Calculated properties

compound  symmetry  system  method  remark  result
alpha-quartz SiO2  -  C-for-Si substitution complexed with a Hf-for-Si substitution, charge +1, spin 1/2, about C1 symmetry, nucleus: O with 2 Si at 1.60 to 1.62 Å, 2.52 Å from the atom with the most spin  HSE06 hybrid DFT  -  p-orbital spin population in the atom's PAW sphere 0.055 electrons
bond scission in CH3CH2CH* yielding CH3CH2C* + H* on Si-terminated HfSi(210) (axes chosen so that b < c < a)  -  -  RPBE//rev-vdW-DF2  not checked against measurements  reaction energy with each species adsorbed separately 0.45 eV
CH3C(ads) → CH3(ads) + C(ads) on Al-terminated NiAl(100)  -  -  harmonic transition-state theory on rev-vdW-DF2  this method missed its lab check on barriers  log10 of the forward rate coefficient in s⁻¹ at 200 °C -1.9; log10 of the forward rate coefficient in s⁻¹ at 300 °C 0.7; log10 of the forward rate coefficient in s⁻¹ at 400 °C 2.5; log10 of the backward rate constant in site⁻¹ s⁻¹ at 300 °C and unit coverages -5.3
amorphous oxide with a metal composition of In:Ga:Zn = 5:1:3  -  Ga atom (bonded to 4 O; 3.62 Å from the defect) at an O vacancy (charge 0; the missing O was bonded to 3 In and 1 Zn; nearest metals Zn at 1.7 Å, In at 2.0 Å, In at 2.2 Å, In at 2.8 Å and Zn at 3.0 Å)  LAK on r2SCAN geometries  such values missed their lab check; a learned potential made the glass; it may ionize in a larger cell  nuclear quadrupole coupling constant C_Q of ⁷¹Ga -20.8 MHz
the reaction RhCl(CO)2* → Rh(CO)2* + Cl* on Al/Rh-terminated RhAl(110) precovered with 5.9 CH3 per nm²  -  1.01 nm² cell  harmonic transition-state theory on rev-vdW-DF2  this method missed its lab check on clean surfaces' barriers; it may split as it lands; no saddle, as the path falls straight to the products; may be too fast, as any rise to the separated fragments isn't counted  log10 of the forward rate coefficient in s⁻¹ at 200 °C 13.0; log10 of the forward rate coefficient in s⁻¹ at 300 °C 13.1; log10 of the forward rate coefficient in s⁻¹ at 400 °C 13.1
Mo  Im-3m, cubic  randomly distributed Cl_Mo substitutional defects, concentration of 6.0 per 100 host sites, no thermal vibrations, isotropic average  LDA + Kubo-Greenwood on PBEsol geometries  -  residual resistivity ρ0 49.9 μΩ cm; residual electrical resistivity normalized by defect concentration 8.3 μΩ cm per % of sites
threefold-coordinated Si atom bonded to one Ge, one O and one Si near the interface of SiO2 with Si0.5Ge0.5(001) pseudomorphically strained to Si  -  0.7 Å into the Si0.5Ge0.5 from interface 2, total charge 0, reaction: Si-H + HF → Si-F + H2  r2SCAN + transition-state theory with a kT/h prefactor  one path at one site in one model; the products have a lower arrangement; not checked against measurements  log10 of the ZPE-corrected reverse rate constant in s⁻¹ at 125 °C -7.7; log10 of the ZPE-corrected reverse rate constant in s⁻¹ at 400 °C 0.9
originally adsorbate-free amorphous InGaZnO4 following oxygen-to-chlorine exchange (6.0 O removed per nm², 2 Cl added per O removed)  -  removal of one surface atom as GaCl3(g), surface area of 1.16 nm² per cell  HSE06//r2SCAN+rVV10  not checked against measurements; a rebuilt layer, which a real surface needn't reach; an upper bound; one patch of a glass that a learned potential made  energy required for removal at the least strongly held site found, any ligands being taken from the surface 0.17 eV
InGaZnO4 (R3m) with Y on 6.25% of the In sites (7.7×10²⁰ cm⁻³)  -  crystal with Ga and Zn in separate layers, periodic array of neutral dopants, at the undoped r2SCAN lattice, no spin-orbit coupling  LAK on r2SCAN geometries  the same calculation in HSE06 missed its lab check  computed change in the gap between the host-like VBM and CBM on doping 0.079 eV
excess carbon atom in a-Ti47N33O20  -  avg. over cells, w/o ZPE  PBEsol on rescaled r2SCAN geometries  not checked against measurements; an unconverged hop may be higher; the chain of hops may not join up in DFT; for H in metallic glasses such barriers are mostly above the measured ones; a learned potential made the glass  permeation barrier per C atom with respect to diamond 3.57 eV
gas-phase oxidative addition of CH4 to the iridium complex Ir(hfac)(CO), yielding IrH(hfac)(CH3)(CO)  -  hfac: hexafluoroacetylacetonate  ωB97X-D3(BJ)  -  Hirshfeld charge on Ir in the product 0.28 e
W  Pm-3n  Br trapped at a vacancy, the lowest of the inequivalent W sites, Br next to 10 W, including the vacancy's formation, Br taken from Br2 gas  r2SCAN meta-GGA  not checked against measurements  solution energy without ZPE correction 5.14 eV; ZPE-corrected solution energy 5.16 eV
Al_Si defect near the polar-face SiO2/4H-SiC interface  -  0.6 Å from the SiO2/4H-SiC(0001) Si-face interface (interface 1), on the 4H-SiC side  r2SCAN meta-GGA  one site in one model; the same calculation in HSE06 missed its lab check  thermodynamic charge-state transition energy (0/-1) measured from the valence band top of 4H-SiC 0.12 eV
clean GaAs(110) slab  -  Si atom (in Cl5Si2; bonded to 3 Cl and Si) of reacted Si2Cl6 (split into Cl5Si2 (on As) and Cl (on Ga)), areal coverage of 0.74 per square nanometer  r2SCAN+rVV10  other products may be lower  min. Si-Cl bond distance 2.02 angstrom; distance from Si to its farthest bonded Cl neighbor 2.09 angstrom; silicon–silicon bond length 2.37 angstrom; vertical distance above the highest heavy atom of the adsorbate-free surface 3.0 angstrom
HfO2  Pca21, orthorhombic  Y-for-Hf substitution complexed with H in an interstitial position, charge +1, spin 1/2, about C1 symmetry, nucleus: Y with 8 O at 2.14 to 3.06 Å and 1 H at 2.75 Å, part of the defect, 2.39 Å from the atom with the most spin  r2SCAN on HSE06 geometries  the electron may be partly the host's own  net unpaired spin inside the atomic Voronoi polyhedron -0.002 electrons
4H-SiC  -  B-for-C substitution complexed with a Cl-for-C substitution, 4H, q = +2, C site with 4 Si at 1.88–1.90 Å and C site with 4 Si at 1.89 Å  r2SCAN meta-GGA  -  QTAIM charge of a single Si atom 1.4 Å away from the defect centre 2.47 e; mean Bader charge per atom for 2 Si atoms lying 2.5 Å from the defect center 2.58 e; mean Bader charge per atom for 2 Si atoms lying 2.7 Å from the defect center 2.71 e; QTAIM charge of a single Si atom 3.3 Å away from the defect centre 2.57 e; mean Bader charge per atom for 2 C atoms lying 3.5 Å from the defect center -2.72 e; QTAIM charge of a single Si atom 3.7 Å away from the defect centre 2.71 e
(001) face of bare monoclinic WO3  -  ordered monolayer of the phosphonic acid C6H6F9O3P (R-PO(OH)2 → RPO3H* + H*, R = 1H,1H,2H,2H-perfluorohexyl, H* on a surface anion), 1-molecule cell, 1.84 molecules/nm²  r2SCAN+rVV10 on rev-vdW-DF2 geometries  this kind of calculation missed its lab check; such changes were mostly too negative; protons moved, so the layer isn't quite the equation's product  coating-induced vacuum level shift without band bending -0.49 eV
H adatom on Cp-covered Rh(211) (1.7 Cp nm⁻²)  -  in-plane cell area 1.78 nm²  optB88-vdW//rev-vdW-DF2  the same calculation in rev-vdW-DF2 missed its lab check on clean surfaces; the search may have missed a lower arrangement of the layer  reaction energy of formation from gaseous H2 -0.56 eV
reaction Co(CO)3(NO)* → Co(CO)3* + NO* on Al/Co-terminated CoAl(110) precovered with 4.4 CH3 per nm²  -  in-plane cell area 0.91 nm²  RPBE//rev-vdW-DF2  the barrier may be too high, as the path starts above the reactants' lowest state; the saddle has no imaginary mode on a rigid slab; the layer rearranges into a higher form than its reference, and a lower one may exist; the clean surface's value is doubtful  ΔEa,app (covered − clean), with gas-phase reference states 1.23 eV
H-covered Si(110) surface, apart from the reacting sites  -  reaction SiCl4(g) → SiCl3* + Cl* (dissociative adsorption) at two top atoms that face each other across a trough (bare Si and bare Si), A = 1.25 nm² per surface cell  r2SCAN+rVV10  this method missed its lab check on barriers  activation energy with respect to the adsorbed reactant 0.66 eV; energy of the transition state above the separated reactants 0.34 eV; ΔE‡_rev 2.55 eV; effective energy barrier (largest climb from any state to any later state on the path) 0.66 eV
wurtzite GaN (0001) slab model (space group P63mc, 6 cation layers, no substrate)  -  2×2 supercell, 2 Cl⁻ adsorbed on the positive surface and as many H⁺ on the negative surface per 35 Å² cell  r2SCAN+rVV10  not checked against measurements  relative change in interlayer spacing from the bulk value for cation layers 1 and 2 (layer 1 at the positive face of the polarisation) 0.2 %; relative change in interlayer spacing from the bulk value for cation layers 2 and 3 (layer 1 at the positive face of the polarisation) -0.6 %; relative change in interlayer spacing from the bulk value for cation layers 3 and 4 (layer 1 at the positive face of the polarisation) -0.7 %; relative change in interlayer spacing from the bulk value for cation layers 4 and 5 (layer 1 at the positive face of the polarisation) -0.6 %; relative change in interlayer spacing from the bulk value for cation layers 5 and 6 (layer 1 at the positive face of the polarisation) -0.5 %
Ta in place of one Si atom 0.4 Å below the Sc-terminated ScSi(010) surface  -  axes c < a < b  RPBE on rescaled rev-vdW-DF2 geometries  the same calculation in rev-vdW-DF2 missed its lab check on pure metals  E_sub (Ta replacing Si, solid Ta and Si as references) 3.53 eV
cyclo[C(CH3)CH2CH2CHCH] adsorbed on Hf/N-terminated HfN(100)  -  -  optB88-vdW//rev-vdW-DF2  the same calculation in rev-vdW-DF2 missed its lab check  formation energy ΔEf with respect to gaseous CH4 and H2 4.20 eV
a-Ga-Zn-O (cation ratio Ga:Zn = 5:1)  -  O atom (neighbours Ga at 1.83 Å (which has 4 O), Ga at 1.94 Å (5 O), Ga at 1.96 Å (4 O); 2.61 Å from the defect) at an O vacancy holding two H (charge 0; as two H on metals; the missing O was bonded to 3 Ga; nearest metals Ga at 1.8 Å, Ga at 2.1 Å, Ga at 2.2 Å, Ga at 3.1 Å and Zn at 3.4 Å)  r2SCAN meta-GGA  not checked against measurements; a learned potential made the glass; with the core hole its sign may differ  initial-state ΔBE(O 1s) vs. the O mean in the defect-free film 0.47 eV; initial-state contribution to the O 1s binding energy shift, referenced to the same atom with no defect present 0.25 eV
α-Al2O3  -  La-for-Al substitution complexed with an Y-for-Al substitution, charge-state-specific ground-state geometry  HSE06 hybrid DFT  the supercell may bias an open shell's anisotropy; not checked against measurements  CTL (+2/+1) referenced to the valence band edge, cell volume changed hydrostatically by -1.5% 0.429 eV; CTL (+2/+1) referenced to the valence band edge, cell volume changed hydrostatically by +1.5% 0.493 eV; thermodynamic transition level ε(+2/+1) relative to the valence band maximum under -2% biaxial strain in the (001) plane 0.448 eV; thermodynamic transition level ε(+2/+1) relative to the valence band maximum under +2% biaxial strain in the (001) plane 0.291 eV; thermodynamic transition level (+2/+1) relative to the valence band maximum, uniaxial stress along [100] giving -1% strain, energetically preferred orientation 0.481 eV; thermodynamic transition level (+2/+1) relative to the valence band maximum, uniaxial stress along [100] giving +1% strain, energetically preferred orientation 0.415 eV
wurtzite GaN co-doped with Li (2.08% of cation sites) and Hf (4.17% of cation sites)  -  fully relaxed, one Ga45Hf2LiN48 SQS, lowest unconstrained polarization switching pathway found for 48 f.u.  DFT (PBEsol)  not checked against measurements  energy barrier for polarization reversal 104.0 meV per formula unit
clean, distorted cubic TaN(100) surface  -  O atom (bonded to Ru, and to Ta of the surface; one of 4 alike) of intact adsorbed RuO4, areal coverage of 0.65 per square nanometer  RPBE ΔSCF on r2SCAN+rVV10 geometries  its lab check passed, but had no case like this; the thin slab distorts; the surface is metastable, as it has a lower form; partly dissociated, with a bond stretched by over 18%; may be in another magnetic state; the slab is probably too thin, so it may be 0.4 eV off; a bond of the surface opens  O 1s core-level binding energy relative to EF (calibrated against one experimental peak) 530.14 eV
an extra W atom in organosilicate glass (SiCOH) with one methyl group to each Si  -  charge 0, mean over cells' lowest sites  DD-PBE0 on r2SCAN geometries  not checked against measurements; the glass is a bond-switching model  solution energy referenced to the isolated W atom -1.87 eV
reaction Zr(CH3O)(MeCp)2* → Zr(CH3O)(MeCp)* + (MeCp)* on Al-terminated D023-ZrAl3(110)  -  -  RPBE//rev-vdW-DF2  the barrier may be far too high, as the path may not begin at the reactant's lowest pose; no saddle was found on the path  peak energy of the proposed reaction pathway with respect to the adsorbed reactant 0.88 eV
Ni diffusion along the [1-100] symmetric tilt boundary with a (11-24) boundary plane in hcp Ru  -  -  DFT (PBEsol)  the same calculation in r2SCAN missed its lab check  energy of substitutional Ni above the most favourable Ni configuration there 0.00 eV; relative energy of the substitutional Ni–vacancy pair on Ru sites, referenced to the most stable Ni state there 1.45 eV; excess energy of interstitial or interstitialcy Ni over the most favorable Ni state there 0.26 eV
aqueous [Au(CH2N5)2]⁻  -  linear, singlet, ligand bound by 2 ring N; ligand, in any protonation state: 5-aminotetrazolate  B3LYP-D4/C-PCM with 12 explicit outer waters  -  avg. d(Au–N_ring) 2.026 angstrom; H-bond count with outer waters (solute as donor) 1; no. of H-bonds accepted from outer H₂O 8
migration of atomic oxygen into the Ir(211) stepped surface  -  15.1 O/nm² (11/cell), weakest-bound adatom, surface → subsurface (≤ 2.15 Å deep), most stable site of each, rest on the surface  r2SCAN+rVV10 on rescaled rev-vdW-DF2 geometries  not checked against measurements  overall energy barrier without zero-point correction 2.34 eV